First-principles data

Crystal; Symmetry; System; Method; Result
t-FeLiO2; Pna2_1; -; r²SCAN+U, for one domain at 0 K; unsigned longitudinal piezoelectric modulus d in the c direction 9.4 pC/N
AlCoFe14; Cmmm; (001)-oriented surface; r²SCAN; surface energy γ 2.43 J m⁻²
MoZr2N2; P4/nmm; spin-orbit: if heavy; phonons alone in r²SCAN, at 300 K; "r2SCAN electron-phonon resistivity at room temperature, SOC-corrected where applicable 19.47 μΩ cm; electron λ_mfp (300 K, r2SCAN, any SOC correction applied) 8.8 nm"
Be4MgSe4S; R3m; element: Mg; r²SCAN+rVV10, harmonic; r2SCAN rms vibrational amplitude of Mg per Cartesian direction at 298 K 0.103 Å